Simulation summary

Calculations on Sr2MgMoO6 in I4/m with DFT-r2SCAN yield a mh (∥ ab) of 3.2 m0 and a mh* along c of 1.4 m0. Calculations on Bi6Ti3WO18 in P1, #1 with DFT-r2SCAN yield an effective mass of holes at 4° to the a-axis of 3.3 m0, an effective hole mass along a direction 4 degrees from the crystallographic b axis of 7.9 m0 and a hole effective mass at 2° from the c* axis of 44 m0. With r²SCAN+rVV10, we obtain for C10H12S3 in C2/m, #12 a hole effective mass along b of 5.2 m0, a m* of holes at 7° from the normal to (100) of 5.5 m0 and a hole effective mass at 7° from the c axis of 18 m0. Calculations on Rb2KTlF4 in P2/m, #10 with DFT-r2SCAN yield a hole effective mass along b of 1.7 m0, a m*h (∥ [10−1]) of 4.4 m0 and a m*h (∥ [101]) of 14 m0.